First-principles data

- TiSi2C3 [P6_3mc]: DFT (r2SCAN) lowest zone-center optical phonon frequency (negative if imaginary) 57.99 cm-1, orientation-averaged phonon thermal conductivity at 300 K 123.9 W/m·K, phonon thermal conductivity perpendicular to the c-axis at 300 K 159.6 W/m·K, lattice thermal conductivity in the c direction at 300 K 52.44 W/m·K, mean phonon thermal conductivity κph at 300 K, excluding phonon-isotope scattering 139.9 W/m·K
- LuScS2BrCl [Pmm2]: r2SCANh calculated E_gap 3.12 eV
- ordered KCaI2.5Br0.5 [P1]: DFT (r2SCAN) (remark: doubtful) harmonic average of the effective mass of holes over crystal directions 1.497 m_e
- Ba2MgInZn2Ga4 [C222], under biaxial strain of -1.5% in the (001) plane, other dimensions fixed: DFT (r2SCAN) mean nearest-neighbour (NN) spacing 2.802 Å, smallest first-neighbour distance of barium 3.423 Å, d_max from Ba to its first coordination shell 3.598 Å
- ordered W0.75Mo0.25Ge0.25Si1.75 [P4mm]: rVV10 calculated E_gap 0.00 eV
- Hf2GaN [P63/mmc]: DFT (r2SCAN) intrinsic resistivity at 300 K 22.5 μΩ·cm
- ScPdAg4 [F-43m]: hybrid DFT (HSE06) calculated E_gap 0.00 eV
- Pb2TiSe2S2 [Fmm2], in the Cd2TiSe2S2 lattice: DFT (r2SCAN) mean nearest-neighbour (NN) spacing 2.418 Å, average Pb-site bond length (4 nearest neighbors) 2.766 Å